crystal	space group	system	theory	remark	surface energy per unit area [J/m²]
cubic CsRaPt4(110) surface	F-43m	-	r²SCAN+rVV10	-	1.04
tetragonal CsTaN2(100) surface	I-42d	-	r²SCAN+rVV10	-	1.75
1H-CaAlSi	P-6m2	(20-21) surface	DFT-PBE	-	0.88
tetragonal MgHgGeS4(001) surface	I-4	different surface termination	r²SCAN+rVV10	may be polar	1.32
La2ON	I41/amd	(001) surface	DFT-r2SCAN	-	0.87
tetragonal LiGaSi2N4(102) surface	I-42m	-	DFT-r2SCAN	-	2.22
PbBrF	P4/nmm	(001) surface	r²SCAN+rVV10	-	0.22
tetragonal CsLiPt3Ga2(001) surface	P-4m2	-	DFT-PBE	-	0.03